When Au3PdRbC6N6 (#149) is calculated with DFT (PBEsol) (remark: doubtful: the average over energy may be far from the value at the Fermi level itself, and can even change the other way), the density of states within about 0.4 eV of the Fermi level is 0.329 states/eV per atom.